Simulation summary

As₅Ga₄In₂P (P3m1), point defect Pb_In (next to 1 As and 3 P), 25% Pb substitution by optB86b-vdW (remark: doubtful) → net spin moment of the cell 0.157 μB, largest spin moment on one atom 0.030 μB
AgCsPSe₃ (P2₁/c), point defect S_P, 1/4 substitution by r2SCAN → net spin moment of the cell 1 μB, largest spin moment on one atom 0.451 μB
cubic thallium manganese chloride, point defect In_Mn, 1/6 substitution by N12 → net spin moment of the cell 3.999 μB, largest spin moment on one atom 4.290 μB
Mn2CoAl (F-43m), Nb substituting for Co, 1 in 8 by r²SCAN+rVV10 (remark: doubtful) → net spin moment of the cell 60 μB, largest spin moment on one atom 3.620 μB
tantalum pentoxide (Pmmn), point defect Al_Ta, 25% Al substitution by EV93 → net spin moment of the cell 1.999 μB, largest spin moment on one atom 0.858 μB
AsMg₂N₃ (Cmc2₁), point defect Se_N (next to 1 As), 1/24 substitution by r²SCAN+rVV10 → net spin moment of the cell 1 μB, largest spin moment on one atom 0.282 μB
Hf₃N₆VZr₂ (P4mm), neutral point defect Va_Hf (site 3 of 3), 48-atom supercell by MS0 (remark: not the ground state; doubtful) → net spin moment of the cell 8.916 μB
SbAsO3, neutral Sb vacancy in a sheet, 30-atom cell by LDA → net spin moment of the cell 1 μB, largest spin moment on one atom 0.435 μB
GST124 (R3m), point defect Co_Ge, 1/4 substitution by optB88-vdW (remark: doubtful: the moment doesn't fit the electron count, so bands are partly filled on this k-mesh) → net spin moment of the cell 2.534 μB, largest spin moment on one atom 1.568 μB
AlInN₄Sc₂ (Pmm2), point defect C_N (site 1 of 8), 6.25% C substitution by PBEsol (remark: doubtful: the moment doesn't fit the electron count, so bands are partly filled on this k-mesh) → net spin moment of the cell 0.552 μB, largest spin moment on one atom 0.130 μB
CoK₅O₂Se (P4/mmm), point defect Sb_Se, 1/4 substitution by PBEsol → net spin moment of the cell 9 μB, largest spin moment on one atom 1.780 μB
Al7As2Sb5 (Cm), neutral Al vacancy (site 7 of 7), 42-atom cell by AM05 (remark: doubtful) → net spin moment of the cell 0.339 μB, largest spin moment on one atom 0.048 μB
Ca₂I₆Mn, neutral point defect Mn_Ca in a sheet, 36-atom supercell by r2SCAN → net spin moment of the cell 25 μB, largest spin moment on one atom 4.677 μB
PdIn (Pm-3m), Mn substituting for Pd, 1 in 16 by r2SCAN (remark: doubtful) → net spin moment of the cell 3.438 μB
Ba2Ag2SeTeF2 (P4mm), Sb substituting for Te, 1 in 4 by DD-r²SCANH (remark: doubtful) → net spin moment of the cell 1 μB
Rb2BaO2 (C2/m), Na substituting for Ba, 1 in 7 by SOGGA11 → net spin moment of the cell 1 μB, largest spin moment on one atom 0.064 μB
beta-NOTa (P2₁/c), point defect Zn_Ta, 1/8 substitution by LDA → net spin moment of the cell 1 μB, largest spin moment on one atom 0.432 μB
hexagonal perovskite barium nickelate, point defect Ge_O, 1/18 substitution by PBEsol+U → net spin moment of the cell 4 μB, largest spin moment on one atom 1.031 μB
Al₄As₃P (Pmn2₁), neutral point defect Va_As (site 3 of 3), 32-atom supercell by r2SCAN (remark: doubtful) → net spin moment of the cell 0.500 μB, largest spin moment on one atom 0.075 μB
Ga₅InS₆ (P3m1), point defect Zn_In, 1/4 substitution by HSE06+D3(BJ) (remark: doubtful) → net spin moment of the cell 1 μB
ClLaNb₂O₇Rb₂ (P4/mmm), point defect N_O (6-fold site), 14.3% N substitution by r²SCAN-L → net spin moment of the cell 1 μB
CsMnTe₂ (P1̄), point defect Pb_Mn, 1/8 substitution by r²SCAN+rVV10 (remark: doubtful: the moment doesn't fit the electron count, so bands are partly filled on this k-mesh) → net spin moment of the cell 4.333 μB, largest spin moment on one atom 4.173 μB
F₅GeSb (P1), point defect Sn_Sb (site 2 of 2), 1/4 substitution by r²SCAN+D3(BJ) → net spin moment of the cell 0.999 μB, largest spin moment on one atom 0.469 μB
Na₂O₄Pd₃ (Immm), point defect Ga_Pd (site 2 of 2), 1/12 substitution by HSE06 (remark: doubtful) → net spin moment of the cell 0.500 μB, largest spin moment on one atom 0.348 μB
Br₆Cs₂HgSn (Fm3̄m), neutral point defect Snᵢ, 40-atom supercell by r²SCAN+D3(BJ) (remark: doubtful: the moment doesn't fit the electron count, so bands are partly filled on this k-mesh) → net spin moment of the cell 1 μB, largest spin moment on one atom 0.433 μB
Cu₃O₈P₂ (R3), point defect Sn_P (site 1 of 2), 1/4 substitution by r²SCAN+D3(BJ) (remark: not the ground state) → net spin moment of the cell 5 μB, largest spin moment on one atom 0.663 μB
AlLu₂O₆Sc (C2/m), point defect Zr_Sc, 1/4 substitution by PBEsol → net spin moment of the cell 0.926 μB, largest spin moment on one atom 0.228 μB
triclinic La₂O₉W₂, point defect Gd_La (site 1 of 2), 1/4 substitution by PBEsol+SOC → net spin moment of the cell 6.954 μB, largest spin moment on one atom 6.744 μB, largest orbital moment on one atom, in size 0.018 μB
As₂Be₂LiNa (P3̄m1), neutral point defect Beᵢ, 54-atom supercell by r2SCAN (remark: doubtful: the moment doesn't fit the electron count, so bands are partly filled on this k-mesh) → net spin moment of the cell 0.750 μB, largest spin moment on one atom 0.170 μB
CuI2O6 (P21), N substituting for O (site 3 of 6), 1 in 24 by r²SCAN+rVV10 → net spin moment of the cell 5 μB, largest spin moment on one atom 0.791 μB
CsF₄Fe (P4/nmm), neutral point defect Va_Cs (site 1 of 2), 24-atom supercell by PBEsol (remark: not the ground state; doubtful: the moment doesn't fit the electron count, so bands are partly filled on this k-mesh) → net spin moment of the cell 18.77 μB, largest spin moment on one atom 3.920 μB
Ba₃Cr₂S₆ (R3̄c), point defect N_S, 1/24 substitution by r²SCAN+rVV10 (remark: not the ground state) → net spin moment of the cell 23 μB, largest spin moment on one atom 3.462 μB